Simulation summary

According to SevenNet-0 (machine-learned potential), O1 Zn1 Zr3 (Cmcm) has a bulk elastic modulus of 200 GPa.
According to MACE-MPA-0 (machine-learned potential), Cd4 Mg1 Te6 Zn1 (P3m1) has a bulk elastic modulus of 35 GPa.
According to DFT (PBEsol), Ge8 Si7 Sn1 (P3m1) has a bulk elastic modulus of 76 GPa.
According to PET-OMat-S (machine-learned potential), As1 B4 P2 Sb1 (R3m) has a bulk elastic modulus of 130 GPa.
According to BEEF-vdW, VZn2Ga (P4/mmm) has a bulk elastic modulus of 113 GPa.
At the MACE-MPA-0 (machine-learned potential) level, Al8 Eu2 Ge1 Rh2 Si3 (I4mm) shows a bulk elastic modulus of 82 GPa.
According to DFT (r2SCAN), Co3 Ge2 Ru5 Si6 (P4mm) (remark: doubtful) has a bulk elastic modulus of 242 GPa.
At the DFT (r2SCAN) level, As4 Cd1 Ge1 Si1 Zn1 (I-4) shows a bulk elastic modulus of 68 GPa.
According to MACE-MPA-0+D3(BJ) (machine-learned potential), Bi1 Ga2 Ir4 Nb4 Sb1 (I-4) has a bulk elastic modulus of 179 GPa.
According to SevenNet-l3i5 (machine-learned potential), Mo4 Os4 Ta5 V3 (P-43m) has a bulk elastic modulus of 236 GPa.
According to DFT (PBEsol), Ca4 In2 O1 (I4_1/amd) has a bulk elastic modulus of 48 GPa.
According to EAM (force field), tetrataenite (FeNi) has a bulk elastic modulus of 345 GPa.